formula; symmetry; case; method; remark; result
AlGa5N4P2; P3m1, No. 156; -3% (0001) biaxial strain; DFT-PBE; -; "DOS within ~0.4 eV of E_F 0.094 states/eV per atom; energy difference ΔE with respect to the unstrained lattice 21.46 meV/atom; mean in-plane stress (negative in compression) -7.953 GPa"
GaGe; P63mc, No. 186; with the lattice vectors of SnGe; DFT-PBEsol; -; calculated VBM–CBM gap 0.00 eV
MoWS4; Cm, No. 8; -; GLLB-SC; -; harmonic average of the effective mass of holes over crystal directions 0.730 m_e
Ga5AlAs6; P-4m2; at 6 GPa; AM05; -; volume 21.6 Å³ per atom
Sr6GeN2S; P4/mmm; -; r2SCAN0; -; calculated VBM–CBM gap 1.45 eV
L12 GaFe3; Pm-3m, No. 221; uniaxial strain ∥ [001]: -1.6%; DFT-PBE; without LO-TO splitting; top zone-centre optical mode 291 cm-1
PdRuGe2; P21, No. 4; -; DFT-PBE; -; "minimum first-shell distance around Pd 2.540 angstrom; longest Pd bond length in the first coordination shell 3.081 angstrom"
Al2BiLaO6; R32, No. 155; +3% (0001) biaxial strain; DFT-PBEsol; -; volume 11.3 Å³ per atom